Simulation summary

LAK on r2SCAN geometries gives 4H-SiC (P63mc) with Bi on 2.78% of the C sites (1.3×10²¹ cm⁻³) (periodic array of neutral dopants, site beside 4 Si (hexagonal), at the undoped r2SCAN lattice, site symmetry 3m, no spin-orbit coupling) (remark: not checked against measurements; another form is close in energy, and other methods may prefer it; its carriers are neither clearly free nor bound; the valence band edge is ill-defined) a theoretical mean energy of the lowest majority-spin impurity band in the gap (above the valence band edge) of 0.31 eV, a theoretical bottom of the lowest majority-spin impurity band in the gap (above the valence band edge) of 0.05 eV, a theoretical top of the lowest majority-spin impurity band in the gap (above the valence band edge) of 1.00 eV, a filling of the lowest majority-spin impurity band in the gap of 100 %, a share on Bi of the lowest majority-spin impurity band in the gap of 29 % and a share on Bi's neighbors of the lowest majority-spin impurity band in the gap of 15 %.